According to DFT-LDA, Hf0.5Zr0.5O2:Ce (9.38 cat%) in the monoclinic P21/c phase (σ = 0, single SQS configuration, Zr15Hf14Ce3O64) (remark: not checked against measurements) has an energy above the polar orthorhombic phase (Pca2_1) of -20.8 meV per formula unit.
At the r²SCAN+rVV10 level, a substrate-free HfO2 film with a thickness of 6 cation layers, cut parallel to the (001) plane of the polar Pca21 crystal (polar direction [001], 1×2 periodicity, 2 each of OH⁻/H⁺ adsorbed on the positive/negative surface, 2 Hf-site Sm and 1 V_O, all per 52 Å² cell, dopants in the film's center) (remark: not checked against measurements; the doped film is only metastable) shows a solution energy (taking up bixbyite Sm2O3 and giving off monoclinic HfO2) of -0.061 eV per Sm.
According to rev-vdW-DF2, Cu_1 on clean RuO2(110) has a nearest O neighbor distance in the transition-state geometry of the most favorable hop of 1.98 Å, a saddle-point height over the outermost atom of the clean surface, lowest-energy hopping path of 0.84 Å, a Bader charge at the saddle point for the most favorable hop of 0.70 e and an abs(m_s) of the adatom from Hirshfeld partitioning, saddle point of the lowest-barrier hop of 0.01 μB.
At the HSE06 hybrid DFT level, Hf on Ga's site next to a vacancy of Ga in beta-Ga2O3 (C2/m) (in the lowest form on its migration path) (remark: depends on the cell's size; not checked against measurements) shows a relaxation volume for q = -2, E_F at the VBM of 9.3 Å3 and a charge-state -2 relaxation volume, Fermi level pinned to the conduction band edge of -5.5 Å3.
At the rev-vdW-DF2 level, Rh(CH2CHCH2)(ads) on RhAl(110) with Al/Rh termination (remark: this method missed its lab check) shows a formation energy relative to Rh(s), CH4(g) and H2(g) of 2.93 eV.
At the harmonic transition-state theory on optB88-vdW//rev-vdW-DF2 level, the elementary step Al(N(CH3)2)3* + IrF6* → Al(N(CH3)2)3F* + IrF5* on IrAl(110) with mixed Al/Ir termination (remark: the same calculation in rev-vdW-DF2 missed its lab check on barriers; only an estimate, as no saddle converged) shows a log₁₀(k_−1/s⁻¹), reverse step, per site with θ = 1 for each reacting adsorbate, T = 300 °C of -7.5.
At the HSE06 on r²SCAN+rVV10 geometries level, h-BN-like Al0.67Sc0.33N with 2.08% B substitution on the cation sublattice, layers constrained to be planar (σ = 0, single SQS configuration, Al31Sc16BN48) (remark: not checked against measurements) shows a VBM relative to wurtzite, aligned at the anions of 1.08 eV and a conduction-band offset relative to the wurtzite phase, aligned at the anions of -0.35 eV.
According to r²SCAN + spin-orbit coupling + Boltzmann transport with a constant mean free path, BaGa2H2 (P-3m1) (r2SCAN-optimized geometry) (remark: not checked against measurements; its Fermi surface is small, so slight doping could change this greatly) has a transverse orbital magnetoresistance Δρ/ρ at Bλ = 100 T nm (averaged over three axes) of 3.3 %, a transverse orbital magnetoresistance Δρ/ρ at Bλ = 1000 T nm (averaged over three axes) of 170 %, an orbital Δρ_∥/ρ_0 averaged over three axes at Bℓ = 100 T·nm of 0.78 % and an orbital Δρ_∥/ρ_0 averaged over three axes at Bℓ = 1000 T·nm of 21 %.
At the r²SCAN+rVV10 level, GeEt4 adsorbed on α-cristobalite SiO2(101) with 4.9 single silanols per nm² (molecular adsorption, coverage 0.61 nm⁻²) shows a surface deformation energy of 0.08 eV, an adsorbate contribution to the deformation energy of 0.02 eV, an interaction energy of adsorbate and substrate frozen in their adsorbed geometries of -0.71 eV and a nonlocal dispersion contribution to the adsorption energy of -0.41 eV.
According to r²SCAN+rVV10, O-deficient, Nd-doped monoclinic HfO2 (P21/c), 6.25% of cation sites holding Nd and 1.56% of O sites empty for charge neutrality (+2% biaxial strain relative to the polar phase's (111) plane, lowest-energy orientation for this phase, one Hf30Nd2O63 SQS cell) has an effective CN of Nd of 6.2, a mean bond length of neodymium atoms of 2.325 Å, an effective CN of Hf of 6.6, a mean bond length of hafnium atoms of 2.124 Å, an effective CN of O of 3.3 and a mean bond length of oxygen atoms of 2.127 Å.
According to transition-state theory on rev-vdW-DF2//r²SCAN+rVV10, tricarbonyl(1,3-cyclohexadiene)ruthenium adsorbed on a full inhibitor layer of aniline (bound by aniline → C6H6N* + ½ H2; 1.9 per nm²), less one molecule per cell, on clean Ru(0001) surface (1.57 nm² of surface per supercell) (remark: not checked against measurements; with estimated vibrations) has an Arrhenius desorption activation energy of the intact molecule at 250 °C of 3.87 eV, a log10 of the molecular desorption rate constant in s⁻¹ at 150 °C of -25.2, a log10 of the molecular desorption rate constant in s⁻¹ at 250 °C of -16.3 and a log10 of the molecular desorption rate constant in s⁻¹ at 350 °C of -10.4.
At the ωB97M-V//ωB97X-D3(BJ) level, the gas-phase reaction LaFCl2⁻ → LaFCl + Cl⁻ (remark: not checked against measurements) shows a dissociation energy at 0 K of 2.92 eV.
At the r²SCAN ΔSCF on r²SCAN+rVV10 geometries level, a C atom (bonded to 3 H and C; the higher in binding energy of 2 such; one of 6 alike) of gaseous (tert-butylimido)tris(diethylamido)niobium (Nb(NtBu)(NEt2)3) (isolated, in vacuum) (remark: its lab check passed, but lacked some of these elements) shows an E_B(C 1s) (E_vac = 0, calibrated to one experimental line) of 289.95 eV, a carbon 1s core-electron binding energy shift (ΔCEBE) from C bonded to 4 H in gaseous CH4 of -0.90 eV, a C 1s XPS shift due to initial-state effects, relative to C with 4 bonded H neighbors in CH4 vapor of 0.11 eV and a final-state component ΔE_final of the C 1s shift from C bonded to 4 H in CH4 gas of -1.01 eV.
At the ωB97M-V/C-PCM//B3LYP-D4 level, the Si–C bond-breaking reaction of Si(OH)3-CH2SiH3 (a cluster modeling SiC or SiCO) with F⁻ in water (microsolvated by 4 extra waters, 1 mol/L etchant, associative route) (remark: this method missed its lab check) shows a ΔG(separated reactants → reactant complex) at 25 °C of 6.5 kJ mol⁻¹, a relative Gibbs energy of TS1 (Si-F formation, 25 °C, separated reactants taken as zero) of 47.3 kJ mol⁻¹, a free energy of the adduct intermediate relative to the isolated reactants at 25 °C of 33.0 kJ mol⁻¹, a ΔG(isolated reactants → transition state 2) for Si–C cleavage accompanied by H transfer at 25 °C of 128.3 kJ mol⁻¹ and a ΔG_PC relative to isolated reactants (T = 25 °C) of -65.2 kJ mol⁻¹.
According to r2SCAN meta-GGA, an O vacancy near the interface of SiO2 on Si(001) under 1.5% biaxial tension (z = 2.7 Å into a-SiO2 (z = 0 at interface 1), bonding neighbors: 2 Si) (remark: one site in one model; one charge is only metastable; the same calculation in HSE06 missed its lab check) has a Fermi energy relative to the Si VBM at which charge states +1 and 0 are equally stable of -2.84 eV.
At the rev-vdW-DF2 level, Ni(tmeda)(CH3)Cl adsorbed on Al/Ni-terminated NiAl(110) (tmeda: tetramethylethylenediamine) (remark: this method missed its lab check; a bond is so stretched that an adsorbate may be little more than its pieces) shows a formation energy relative to Ni(s), CH4(g), NH3(g), HCl(g) and H2(g) of 5.05 eV.
At the HSE06 hybrid DFT level, interstitial Ag in C (Fd-3m) (in the lowest form on its migration path) (remark: a rival form or path lies close; the same calculation in r2SCAN missed its lab check) shows a lowest principal value of the force dipole tensor at defect charge q = 0 (positive when it dilates the crystal) of 48.0 eV, an intermediate eigenvalue of the elastic dipole tensor in charge state 0 (positive for lattice expansion) of 52.8 eV and an elastic dipole tensor, max. principal value (q = 0, > 0 for expansion) of 102.0 eV.
At the rev-vdW-DF2 level, Mo(110) with adsorbed SiH2I2 and no other surface species or termination layer (coverage 0.89 per nm², reacted: split into Si (on Mo), 2 × H (on Mo) and 2 × I (on Mo), 2 Si-H and 2 I-Si bonds opened) shows a closest bonding distance of adsorbate Si to surface Mo of 2.45 Å.
According to optB88-vdW//r²SCAN+rVV10, the reaction O-H* + SiH2Cl2 → O-SiH2Cl* + HCl on OH-terminated amorphous Al2O3 (7.2 OH nm⁻²) (1.11 nm² of surface per supercell) (remark: r2SCAN+rVV10 missed its lab check on barriers; one patch of a glass that a learned potential made; other bonds change too; the saddle covers only part of the step; the slab has a lower form) has a saddle-point energy relative to the isolated reactants of -0.88 eV.
According to rev-vdW-DF2//r²SCAN+rVV10, the reaction NH2(surface) + 1/2 F2(g) → F(surface) + 1/2 N2(g) + H2(g) on AlN(0001) (initially 0.75 ML NH2 + 0.25 ML NH3 filling the Al top sites) with 6.0 F atoms per nm² in place of NH2 (periodic surface cell, 1.00 nm² in area) (remark: not checked against measurements; the polar slab has an unscreened field) has an average reaction energy from zero to this coverage of -3.35 eV.
At the ωB97X-D3(BJ) level, gaseous VH2⁺ (quintet, rearranged, cation of: vanadium dihydride) shows a vibrational wavenumber in the harmonic approximation (mode 1 out of 3, lowest first) of 954 1/cm, a vibrational wavenumber in the harmonic approximation (mode 2 out of 3, lowest first) of 1318 1/cm and a vibrational wavenumber in the harmonic approximation (mode 3 out of 3, lowest first) of 4068 1/cm.
At the r²SCAN+rVV10//rev-vdW-DF2 level, gaseous Be2B4H16 in the saturated vapor over solid Be(BH4)2 (chain structure, space group I41cd, 8 formula units per primitive cell) (remark: the same calculation in rev-vdW-DF2 missed its lab check on differences between like compounds; melting and decomposition are ignored) shows a y_i at T_sat(1 Torr) of 0.00034.
According to CCSD(T)//ωB97X-D3(BJ), the gas-phase dissociative ionization e⁻ + PO2Br → POBr + O⁺ + 2 e⁻ (remark: not checked against measurements) has a thermodynamic threshold (T = 0 K) of 18.38 eV.
At the r²SCAN-D4//ωB97X-D3(BJ) level, the gas-phase reaction Mo(MeCp)(CO)2(NO) + SiH(NH2)3 → MoH(CO)2(NO) + Si(NH2)3(cyclo[C(CH3)CHCHCHCH]) (second reactant: a molecular model of a hydride on nitride; surface modeled: silicon nitride) (remark: not checked against measurements) shows a heat of reaction ΔH at 298 K of 304.9 kJ mol⁻¹.
At the HSE06 (relaxed in HSE06) level, molecular O2 at an interstitial site in a-In-Ga-O (In:Ga atomic ratio 3:1) (site next to a void, relaxing at q = 0 to triplet O2 with no O–metal bonds) (remark: a learned potential made the glass; not checked against measurements, and a related check on crystals missed; one site in one model) shows an effective correlation energy U of -0.24 eV.
According to r²SCAN+rVV10, EtSH adsorbed on bare Cu(100) (coverage 0.99 per nm², intact) has a Bader charge on the adsorbate (net, positive for electron loss) of 0.02 e and an adsorption-induced work function change of -1.12 eV.
According to DFT (PBEsol), an open-type step running in the [11-2] direction on the (111) facet with nitrogen termination of NTi (Fm-3m) (most stable PBEsol step-edge termination at mid-range chemical potentials (least coordinated atom: N, CN 3), N-deficient by 1 per step repeat unit referenced to crystal plus terraces, without reconstruction, 1 layer high, derived from the (153) vicinal face with 4.5 Å terraces) has a decrease in step formation energy per step period upon structural relaxation of -2360 meV, a number of extra broken bonds per step period relative to the terraces (2.53 Å cutoff) of 0.0, a translational period parallel to the ledge of 5.16 Å and a height difference between adjacent terraces of 2.43 Å.
At the DFT-LDA level, vacancy-compensated B-doped Pca2₁ HfO2, B on 6.25% of cation sites and vacancies on 1.56% of O sites (σ = 0, single SQS configuration, Hf30B2O63) (remark: not checked against measurements) shows an a lattice parameter of 5.167 Å, a unit-cell edge b of 5.006 Å and a c-axis length of 4.981 Å.
According to HSE06 ΔSCF on r²SCAN+rVV10 geometries, a C atom (bonded to 3 H and O; one of 3 alike) of intact adsorbed Si(nPr)(OMe)3 on OH-terminated m-HfO2(-111) (terminal OH: 2.3 nm⁻², bridging OH: 2.3 nm⁻²) (surface coverage 0.76 nm⁻²) (remark: not checked against measurements) has a core-level C 1s binding-energy shift (relative to C bonded to 3 H and O in gaseous Si(nPr)(OMe)3) of -0.82 eV.
According to HSE06 on r²SCAN geometries, an In atom (neighbours O at 2.17, 2.17, 2.21, 2.21, 2.32 and 2.33 Å; H at 2.30 Å; nearest metal Zn at 3.21 Å; 2.3 Å from the defect) at interstitial H (charge 0; as H on metal; nearest metals Zn at 1.7 Å, In at 2.3 Å, Zn at 2.4 Å, Zn at 2.6 Å and In at 3.2 Å) in amorphous oxide of In and Zn in the atomic ratio 2:1 (remark: a learned potential made the glass; the structure isn't a minimum in HSE06; this form is never the stable one in HSE06) has a s-channel spin population in the atom's projector augmented-wave sphere of -0.005 electrons, an on-site p spin magnetisation within the PAW radius of -0.002 electrons and a local d spin magnetization in the PAW sphere of 0.005 electrons.
At the LAK + Boltzmann transport with a constant relaxation time level, GeLuNi (Pnma) (structure optimized with r2SCAN, axes chosen so that c > a > b) (remark: the same calculation in r2SCAN missed its lab check on Hall coefficients for a constant mean free path; so anisotropic that a polycrystal's value can lie far from the mean) shows an ordinary R_H (B ∥ a, B → 0, 295 K) of 5.99 ×10⁻¹⁰ m³/C, a low-field Hall coefficient R_0 for H ∥ b at T = 295 K of 0.560 ×10⁻¹⁰ m³/C, an ordinary Hall coefficient R_0 in the low-field limit (T = 295 K, H ∥ c, negative for electrons) of 2.53 ×10⁻¹⁰ m³/C and a direction-averaged ordinary low-field Hall coefficient R_H at 295 K (negative for electrons) of 3.03 ×10⁻¹⁰ m³/C.
At the r2SCAN meta-GGA level, PtAl2 (Fm-3m) (fluorite-type structure, in tension along [100], other stresses relaxed) (remark: past the first instability in r2SCAN) shows a d(Al–Al) (most elongated Al–Al bond, tensile strain ε = 40%) of 4.129 Å, a d(Al–Al) (most elongated Al–Al bond, tensile strain ε = 42.5%) of 4.203 Å, a d(Al–Al) (most elongated Al–Al bond, tensile strain ε = 45%) of 4.277 Å, a d(Al–Al) (most elongated Al–Al bond, tensile strain ε = 47.5%) of 4.350 Å, a d(Al–Al) (most elongated Al–Al bond, tensile strain ε = 50%) of 4.424 Å and a d(Al–Al) (most elongated Al–Al bond, tensile strain ε = 52.5%) of 4.498 Å.